clean Cu(111), reaction [C4H9S]* + TiI4 → I* + [C4H9S]TiI3 at a full inhibitor layer of butanethiol (bound by BuSH → C4H9S* + ½ H2; 6.1 per nm²), 1.48 nm² cell, gas at 10 Pa by transition-state theory on rev-vdW-DF2//r2SCAN+rVV10 (remark: not checked against measurements; a higher saddle may lie on the way; an inhibitor lifts off the surface, over an unknown barrier; from a constrained structure, not a true saddle; includes a rearrangement of the surface; the top may be a constrained point on the way into the layer; with estimated vibrations) → activation energy of the reaction from the adsorbed state, from the local Arrhenius slope at 400 °C 2.25 eV, base-10 logarithm of the unimolecular rate constant from the adsorbed state in s⁻¹ at 400 °C -3.7, log10 of the backward rate constant (s⁻¹) at 400 °C -2.5, log10 of the fraction of impinging molecules that react at 400 °C -18.0
H/O/TiN(111) with a full O layer on the next-layer N sites and an H:O ratio of 1:3, H sitting on O, reaction O-H* + Ru(tmm)(CO)3 → O-Ru(CO)3(tmm·H)* (Ru(tmm)(CO)3 = tricarbonyl(trimethylenemethane)ruthenium) at a full inhibitor layer of 3-hexyne (bound by hexyne + H* → C6H11*; 3.1 per nm²), 1.62 nm² cell, gas at 10 Pa by transition-state theory on r2SCAN+rVV10 (remark: not checked against measurements; a structure isn't fully relaxed; from a constrained structure, not a true saddle; other bonds change too; with estimated vibrations) → activation energy of the reaction from the adsorbed state, from the local Arrhenius slope at 250 °C 3.22 eV, base-10 logarithm of the Arrhenius A factor for reaction from the adsorbed precursor state in s⁻¹ at 250 °C 13.3, base-10 logarithm of the unimolecular rate constant from the adsorbed state in s⁻¹ at 250 °C -17.8, log10 of the fraction of impinging molecules that react at 250 °C -32.2
bare W(110), reaction [C4H9S]* + Ta(NMe2)5 → NMe2* + [C4H9S]Ta(NMe2)4 (Ta(NMe2)5 = pentakis(dimethylamido)tantalum) at a full inhibitor layer of butanethiol (bound by BuSH → C4H9S* + ½ H2; 6.1 per nm²), 1.48 nm² cell, gas at 10 Pa by transition-state theory on rev-vdW-DF2//r2SCAN+rVV10 (remark: not checked against measurements; a surface atom is drawn up, over an unknown barrier; an inhibitor lifts off the surface, over an unknown barrier; from a constrained structure, not a true saddle; with estimated vibrations) → activation energy of the reaction from the adsorbed state, from the local Arrhenius slope at 250 °C 10.28 eV, base-10 logarithm of the unimolecular rate constant from the adsorbed state in s⁻¹ at 250 °C -89.5, log10 of the fraction of impinging molecules that react at 250 °C -105.6
clean Ru(0001), reaction Ta(NtBu)(NMe2)3 → C10H26N4Ta* + H* (by C-H scission; Ta(NtBu)(NMe2)3 = (tert-butylimido)tris(dimethylamido)tantalum) at a full inhibitor layer of (dimethylamino)trimethylsilane (bound by SiMe3(NMe2) → SiC5H14N* + ½ H2; 1.9 per nm²), 1.57 nm² cell, gas at 10 Pa by transition-state theory on r2SCAN+rVV10 (remark: not checked against measurements; an unconfirmed saddle; the inhibitors move aside, over an unknown barrier; with estimated vibrations) → activation energy of the reaction from the adsorbed state, from the local Arrhenius slope at 250 °C 1.17 eV, base-10 logarithm of the unimolecular rate constant from the adsorbed state in s⁻¹ at 250 °C -2.4
a-HfO2 (6.7 OH/nm²), reaction O-H* + GaMe3 → O-GaMe2* + CH4 (GaMe3 = trimethylgallium) at a full inhibitor layer of butanethiol (bound by BuSH + OH* → C4H9S* + H2O; 3.3 per nm²), less one molecule per cell,, 1.19 nm² cell, gas at 10 Pa by transition-state theory on r2SCAN+rVV10 (remark: not checked against measurements; one patch of a glass that a learned potential made; with estimated vibrations) → activation energy of the reaction from the adsorbed state, from the local Arrhenius slope at 250 °C 0.87 eV, base-10 logarithm of the Arrhenius A factor for reaction from the adsorbed precursor state in s⁻¹ at 250 °C 13.2, base-10 logarithm of the unimolecular rate constant from the adsorbed state in s⁻¹ at 250 °C 4.8, log10 of the backward rate constant (s⁻¹) at 250 °C 2.7, Arrhenius activation energy for desorption of the gaseous product at 250 °C 0.04 eV, lg(A/s⁻¹), desorption of the gaseous product, T = 250 °C 12.6
a-SiO2 (4.1 OH/nm²), reaction O-H* + Ru(EtCp)2 → O-Ru(EtCp)* + EtCpH (Ru(EtCp)2 = bis(ethylcyclopentadienyl)ruthenium) at a full inhibitor layer of (dimethylamino)dimethyl(octyl)silane (bound by SiMe2(nOct)(NMe2) + H* → SiC10H23* + C2H7N; 2.8 per nm²), less one molecule per cell,, 1.45 nm² cell, gas at 10 Pa by transition-state theory on r2SCAN+rVV10 (remark: not checked against measurements; an unconfirmed saddle; one patch of a glass that a learned potential made; the reference layer relaxed to a lower form; the slab has a lower form; with estimated vibrations) → activation energy of the reaction from the adsorbed state, from the local Arrhenius slope at 250 °C 2.09 eV, base-10 logarithm of the Arrhenius A factor for reaction from the adsorbed precursor state in s⁻¹ at 250 °C 11.1, base-10 logarithm of the unimolecular rate constant from the adsorbed state in s⁻¹ at 250 °C -9.1, log10 of the backward rate constant (s⁻¹) at 250 °C 9.3, log10 of the fraction of impinging molecules that react at 250 °C -20.4